Computed values

polar orthorhombic (Pca21) HfO2 with La on 6.25% of the cation sites, Y on 6.25% of the cation sites and compensating vacancies on 3.12% of the O sites, stress-free, one quasi-random Hf28La2Y2O62 cell, uniform polarization reversal through the tetragonal structure by r²SCAN+rVV10 (remark: this method missed its lab check; includes an atom's hop to another site; the tetragonal structure is distorted; real films switch at far lower fields) -> intrinsic coercive field from the maximum slope of the switching path, forward 9.8 MV/cm, intrinsic coercive field for backward switching, from the steepest slope of the energy path 12.9 MV/cm
an isolated pair of neutral Cl and Cd atoms, lowest electronic state found, classical scattering by the repulsive part of the potential, by centre-of-mass energy by scalar-relativistic CCSD(T) (remark: not checked against measurements; the basis may hold a barely bound electron too tightly) -> transport cross-section σ_tr at E = 3000 eV 0.637 Å²
polar Pca2₁ orthorhombic HfO2, (111)-oriented film under +1% epitaxial (biaxial) strain, coherent switching by the shift-across (SA) path through Pbcm by DFT (LDA) (remark: not checked against measurements) -> ferroelectric switching energy barrier 178.8 meV per formula unit, half the switched polarization along c 68.6 μC/cm²
surface reaction MoCl4* + SiH3* ⟶ MoCl3* + SiH3Cl* on the Si-terminated tetragonal MoSi2(112) slab by rev-vdW-DF2 (remark: this method missed its lab check; further bonds break past the saddle) -> energy barrier measured from the isolated adsorbed reactants 0.69 eV
the gas-phase dissociation HfCp2(OMe)2 → HfCp(OMe)2 + Cp by B2GP-PLYP-D3(BJ)//ωB97X-D3(BJ) (remark: not checked against measurements) -> energy required to break the bond at T = 0 K 3.81 eV
homogeneous gas reaction BBr3 + H → BBr2 + HBr (abstraction by H) by ωB97X-D3(BJ) -> entropy of activation at 298 K with respect to the free reactants (doublet channel, 1 bar standard state) -83.4 J/(mol K), change in zero-point energy on going from the free reactants to the doublet transition state 8.0 kJ/mol
Ta(N(CH3)2)4(NH2) adsorbed on N-terminated ε-TaN(10-11) by r²SCAN+rVV10//rev-vdW-DF2 (remark: the same calculation in rev-vdW-DF2 missed its lab check; some starts fell apart, so it may be short-lived) -> formation energy relative to Ta(s), CH4(g), NH3(g) and H2(g) 3.02 eV
adsorbed SF4 on clean NiAl(110), undissociated, 1.08 molecules/nm² by r²SCAN+rVV10 (remark: this method missed its lab check; at best metastable, as a reacted form is lower in r2SCAN+rVV10) -> adsorbate binding energy E_b (more negative = stronger binding) -0.33 eV
bare α-Al2O3(0001), Si atom (bonded to 4 O) of intact adsorbed Si(OEt)4, coverage 0.73 per nm² by HSE06 ΔSCF on r²SCAN+rVV10 geometries (remark: not checked against measurements) -> core-level Si 2p3/2 binding-energy shift (relative to Si bonded to 4 O in gaseous Si(OEt)4) 0.85 eV
pyridine adsorbed on bare TiN(111), ending in Ti, undissociated, 1.08 molecules/nm² by r²SCAN+rVV10 (remark: may include a change of the slab's magnetic state; the slab's magnetism is unchecked; the slab's magnetism is probably much exaggerated) -> net Bader charge of the adsorbate -3.00 e, Φ(with adsorbate) − Φ(without adsorbate) -0.80 eV, absolute Hirshfeld spin moment of the adsorbate 0.00 μB
amorphous In-Ga-Zn oxide (In:Ga:Zn = 2:1:3), In atom (bonded to 6 O at 2.07 to 2.36 Å), defect-free, quenched sample 1 by r²SCAN with semicore states (remark: such values missed their lab check, which had only other elements; a learned potential made the glass) -> ¹¹⁵In NMR quadrupolar coupling parameter C_Q -238 MHz
PF3 adsorbed on Al/Ir-terminated IrAl(110) by detailed balance with unit sticking on optB88-vdW//rev-vdW-DF2 (remark: the same calculation in rev-vdW-DF2 missed its lab check on binding energies) -> log10 k_des(200 °C) in s⁻¹ -2.8, log10 k_des(300 °C) in s⁻¹ 0.6, log10 k_des(400 °C) in s⁻¹ 2.9
low quartz (SiO2), O(i)-P(Si) pair, charge 0, spin 1/2, about C2 symmetry, nucleus: O with 1 Si at 1.61 Å and 1 P at 1.65 Å, 2.14 Å from the atom with the most spin, mean of 2 alike by DD-PBE0 on HSE06 geometries -> isotropic part of the ¹⁷O hyperfine tensor -24.6 MHz, anisotropic part b of the ¹⁷O hyperfine interaction (A∥ = a_iso + 2b) -18.4 MHz, ¹⁷O C_Q -7.09 MHz, ∫(ρ↑ − ρ↓) dV over the atom's Voronoi cell 0.092 electrons
B in place of one Co atom 4.3 Å below the Co/Si-terminated CoSi(100) surface, B relaxes off the site by r²SCAN+rVV10 on rescaled rev-vdW-DF2 geometries (remark: the same calculation in rev-vdW-DF2 missed its lab check on pure metals; the slab may have a lower magnetic state; the clean slab may be magnetic) -> energy to replace one cobalt atom with boron, referred to gaseous BH3 less 3/2 H2 and to ferromagnetic solid cobalt 2.41 eV
interstitial H in amorphous In-Ga-Zn oxide (In:Ga:Zn = 4:2:3), mean over sites by HSE06 (relaxed in HSE06) (remark: a learned potential made the glass; not checked against measurements) -> E_a,min (single proton hop to another O, q = +1) 0.67 eV
rutile-type TiO2 with 2 substitutional Al on the Ti sublattice and 1 vacancy on the O sublattice per 8-formula-unit cell, lowest-energy arrangement considered, (101) film with in-plane lattice parameters fixed to those of RuO2, SG P1 by DD-PBE0 on r²SCAN+rVV10 geometries (remark: not checked against measurements) -> calculated bandgap energy 3.79 eV
pristine Ir(111), surface Ir atom (bonded to 9 Ir, and to F of the adsorbate; level with the adsorbate-free surface's top heavy atom; one of 2 alike) beside reacted F2 (split into 2 × F (on Ir)), at a coverage of 0.98/nm² by RPBE ΔSCF on r²SCAN+rVV10 geometries (remark: its lab check passed, but had no case like this; other products may be lower) -> Ir 4f7/2 BE (vs. E_F, one-point calibration to experiment) 60.94 eV, Ir 4f7/2 core-level shift with respect to the substrate line 0.13 eV
Ni-terminated δ-Ni2Si(001) with a flat, clean surface, termination whose next layer down is (Si) at a depth of 0.38 Å, minimal surface unit cell by r²SCAN + Boltzmann transport (remark: this method missed its lab check on pure metals) -> drift-momentum loss fraction 1 − p on electron scattering (specular = 0) 0.247, direction-averaged (ρ − ρ_bulk)·d per surface of a thick film 4.49 μΩ cm nm, (ρ − ρ_bulk)·d per surface of a thick film, current parallel to [010] 5.70 μΩ cm nm, (ρ − ρ_bulk)·d per surface of a thick film, current parallel to [100] 3.29 μΩ cm nm, surface diffuseness 1 − p of the unrelaxed structure (0 = fully specular) 0.245, excess resistivity × film thickness per surface, thick-film limit, assuming completely diffuse surface scattering 18.21 μΩ cm nm
amorphous In-Ga-Zn-O (In:Ga:Zn = 2:3:1), O atom (bonded to 2 In, 1 Ga and 1 Zn; 3.10 Å from the defect) at interstitial H (charge -1; as a hydroxyl; nearest metals Zn at 2.5 Å, Ga at 2.5 Å, Ga at 2.6 Å, Ga at 2.8 Å and Ga at 3.2 Å) by HSE06 on r²SCAN geometries (remark: such values missed their lab check; a learned potential made the glass; metals trap two of the electrons, and in HSE06 such forms are almost never as stable as charge +1) -> ¹⁷O quadrupolar coupling constant C_Q -3.47 MHz
α-In2Se3-type monolayer of Ga2Se3 in its polar form, the polar form is taken with its fourfold metal below and sixfold above, in an applied vertical field D/ε0, positive upward, atoms held fixed, steps are vacuum above minus below, without the applied field's own drop by DFT (LDA) (remark: not checked against measurements) -> electrostatic potential step at D/ε_0 = 2 V/nm 427.2 mV
Zn_i in amorphous Ta2O5, defect charge +2, energetically preferred site of each cell, arithmetic mean over cells by DFT-r2SCAN (remark: a learned potential made the glass) -> Bader charge on the Zn atom 1.41 e, total spin magnetic moment 0 μB
amorphous InGaZnO4 (cooled at 270 K/ps), O atom (bonded to 2 In and 2 Zn; 3.20 Å from the defect) at an O vacancy (charge +2; the missing O was bonded to 1 In and 2 Ga; nearest metals Ga at 2.1 Å, In at 2.2 Å, Ga at 2.4 Å, Zn at 3.0 Å and Ga at 3.0 Å) by DFT-r2SCAN (remark: not checked against measurements; a learned potential made the glass; includes a lasting rearrangement of the glass; without the cell's charged background, about 0.2 eV higher per unit of positive charge; with the core hole its sign may differ) -> initial-state ΔBE(O 1s) vs. the O mean in the defect-free film -0.05 eV, initial-state ΔBE(O 1s) vs. the same atom without the defect -0.09 eV
AlH(N(CH3)2)2 adsorbed on Al-terminated γ-TiAl(110) by r²SCAN+rVV10//rev-vdW-DF2 (remark: the same calculation in rev-vdW-DF2 missed its lab check on binding energies; the slab's lower magnetic state isn't used) -> Gibbs free energy change on adsorption (harmonic) at 200 °C and 10 Pa -1.58 eV, Gibbs free energy change on adsorption (harmonic) at 300 °C and 10 Pa -1.27 eV, Gibbs free energy change on adsorption (harmonic) at 400 °C and 10 Pa -0.95 eV
single gas-phase pair of neutral Ni and Rh atoms, lowest state found, E(AB) − E(A) − E(B) by scalar-relativistic ωB97M-V (remark: not checked against measurements) -> interatomic potential at 0.3 Å 8029.3 eV, interatomic potential at 0.35 Å 5393.6 eV, interatomic potential at 0.4 Å 3736.0 eV, interatomic potential at 0.45 Å 2672.0 eV, interatomic potential at 0.5 Å 1962.8 eV, interatomic potential at 0.6 Å 1031.6 eV
wurtzite-type Al0.67Sc0.33N with lanthanum substituted on 8.33% of the cation sites, (0001) film, +2% biaxial strain, one Al28Sc16La4N48 SQS by r²SCAN+rVV10 -> density (ρ) 3.763 g/cm3, effective frequency of polar phonons polarized perpendicular to c 525 1/cm, effective polar phonon frequency for E ∥ c 412 1/cm
RhCl2 adsorbed on Rh(111) with an O precoverage of 9.9 nm⁻², simulation cell of 1.01 nm² in the surface plane by optB88-vdW//rev-vdW-DF2 (remark: the same calculation in rev-vdW-DF2 missed its lab check on clean surfaces; the layer rearranges into a higher form than its reference, and a lower one may exist; the search may have missed a lower arrangement of the layer) -> formation energy referenced to solid Rh and gas-phase HCl and H2 0.36 eV, change in adsorption energy relative to the clean surface (positive = weaker binding) 1.73 eV
β-Si3N4, Mn(i), atoms exchanged with reservoirs of the pure elements by r²SCAN with HSE06 band edges (remark: a lower state may be missing; not checked against measurements) -> formation energy (E_F = E_g/2) 3.38 eV, stable charge state q at midgap E_F 1 e
gas-phase reaction CH3F → CH2F + H by PBE0-D3(BJ) (remark: not checked against measurements) -> Δ_rH(298 K) 405.8 kJ/mol, ΔS at 298 K and 1 bar 122 J/(mol K)
unimolecular gas-phase decomposition of Co(SiCl3)(CO)2 to Co(CO)2 + SiCl3 by B2GP-PLYP-D3(BJ)//ωB97X-D3(BJ) (remark: not checked against measurements; the double hybrid and the other functionals disagree; a ground state's spin is unsure; spin-contaminated) -> energy required to break the bond at T = 0 K 1.33 eV
the (20-25)[1-210] symmetric tilt grain boundary in hcp Ru by RPBE (remark: the same calculation in r2SCAN missed its lab check) -> σ_GB (grain boundary energy) 1.439 J/m^2
CHCCHCCF2 adsorbed on Al-terminated θ-CuAl2(001) by rev-vdW-DF2 -> minimum adsorbate–surface C–Al distance 1.98 Å, maximum C-H bond length within the adsorbate 1.11 Å, maximum C–C bond distance in the adsorbate 1.48 Å, intra-adsorbate C–F bond length 1.34 Å
porous organosilica glass (SiCOH) with Me/Si = 2/3 (simulation cell: Si27C18O45H54), one Cl2 molecule, guest at the saddle point, in the migration bottleneck of one glass model, centred 3.03 Å from the nearest atom before gas insertion, tightest contact Cl to H 2.64 Å by r²SCAN+rVV10 (remark: the glass is a bond-switching model; for the intact gas, which may also react with the glass; a lower path may be missing) -> overall charge on the molecule by Bader partitioning -0.02 e, intramolecular bond length 1.989 Å, maximum host-atom displacement 0.14 Å, E_strain (glass) 0.01 eV